{"compound": "short-circuited SrRuO3/BaTiO3/SrRuO3 (001) capacitor with a tetragonal P4mm film and SrO-terminated electrodes", "system": "17 cation planes thick, ending in TiO2, cubic perovskite SrRuO3 strained to fit the film, abrupt single-domain model, with Zr in place of all the outermost cations at its top interface, polarized toward the top interface, planes counted from the interface that the polarization points away from", "method": "r2SCAN+rVV10", "remark": "not checked against measurements", "LDOS at E_F (cation plane 7) [per eV per cation]": 2.2e-06, "LDOS at E_F (cation plane 8) [per eV per cation]": 4.3e-08, "LDOS at E_F (cation plane 9) [per eV per cation]": 3.7e-07, "LDOS at E_F (cation plane 10) [per eV per cation]": 1.2e-08, "LDOS at E_F (cation plane 11) [per eV per cation]": 2.3e-06, "LDOS at E_F (cation plane 12) [per eV per cation]": 1.9e-07}